Computed values

Compound  Symmetry  Theory  Elastic stiffness coefficient c33 [GPa]  Elastic stiffness coefficient c44 [GPa]  Voigt-Reuss-Hill Poisson ratio ν_VRH  Aggregate compressional wave velocity V_P [km s⁻¹]  S-wave velocity of the polycrystalline material [km s⁻¹]  Debye temperature derived from elastic moduli [K]
rhombohedral RaBaSe₂  No. 166  DFT-PBEsol  58.12  30.30  0.267  3.380  1.906  189.9